{"formula": "α-cristobalite SiO2 (101) with silanol number α_OH = 4.9 nm⁻² (single silanols)", "case": "O atom (in C3H9O3Si; bonded to O and C; accepting an H bond from O) of the adsorbed product of the step O-SiMe3* + O3 → O-SiMe2(OOOMe)* (earlier: SiMe3(NMe2) binds at O-H and loses NMe2 as HNMe2), surface coverage 0.61 nm⁻²", "xc": "PBEsol ΔSCF on r²SCAN+rVV10 geometries", "remark": "its lab check passed, but had no case like this; the product may have lower forms; less sure, as electrons probably drifted into a level that the hole pulls down", "core-level O 1s binding energy (from the vacuum level of the adsorbate-free surface, calibrated to one measured line) [eV]": 540.20, "core-level O 1s binding-energy shift (relative to the substrate's own line) [eV]": 2.26}
{"formula": "melt-quenched amorphous InGaZnO4 (quench rate 270 K/ps)", "case": "Ga atom (bonded to 4 O; 3.13 Å from the defect) at interstitial H (charge +1; as a hydroxyl; nearest metals Ga at 2.4 Å, In at 2.6 Å, In at 2.8 Å, Zn at 2.9 Å and Ga at 3.1 Å)", "xc": "LAK on r²SCAN geometries", "remark": "such values missed their lab check; a learned potential made the glass", "quadrupole coupling C_Q of ⁷¹Ga [MHz]": 28.9}